{"formula": "orthorhombic CrNiB₃", "sg": "Cmcm", "xc": "DFT (r2SCAN)", "shear modulus G [GPa]": 166, "elastic modulus (E) [GPa]": 410, "Poisson's coefficient ν": 0.23, "crystallographic density Dx [g cm⁻³]": 6.08, "B [GPa]": 253, "universal elastic anisotropy (AU)": 0.17}
{"formula": "monoclinic Sr₂Rh₃As₂", "sg": "C2/m", "xc": "DFT (r2SCAN)", "shear modulus G [GPa]": 28.4, "elastic modulus (E) [GPa]": 76.1, "Poisson's coefficient ν": 0.34, "crystallographic density Dx [g cm⁻³]": 7.22, "B [GPa]": 77.9, "universal elastic anisotropy (AU)": 1.0}